First-principles data

Formula & System & Method & Remark & Mean energy of the second-lowest majority-spin V d level in the conduction band above the valence band edge [eV] & Bottom of the second-lowest V d level in the conduction band in the majority-spin channel, referenced to the valence band maximum [eV] & Upper edge of the second-lowest majority-spin vanadium d level in the conduction band above the valence-band maximum [eV] & Occupied fraction of the second-lowest majority-spin V d-like level in the CB [%] & Fraction of the second-lowest majority-spin V d conduction-band state localized on V [%] \\
\hline
4H-SiC (P63mc) with V on 2.78% of the C sites (1.3×10²¹ cm⁻³) & periodic array of neutral dopants, site beside 4 Si (hexagonal), at the undoped r2SCAN lattice, site symmetry m, no spin-orbit coupling & HSE06 on r2SCAN geometries & not checked against measurements; another form is close in energy, and other methods may prefer it & 4.91 & 4.76 & 5.13 & 0.0 & 37 \\